Calculated properties

We ran DD-PBE0 on HSE06 geometries on Cr incorporated on the In sublattice in bixbyite diindium trioxide (space group Ia-3, No. 206) (charge +2, spin 1/2, on the In site with 6 O at a mean 2.19 Å, about C2 symmetry, nucleus: In with 6 O at 2.09 to 2.37 Å, 3.86 Å from the atom with the most spin, mean of 2 alike) and found that its NQCC of ¹¹⁵In is -192 MHz and its Voronoi spin population of the atom is 0.001 electrons.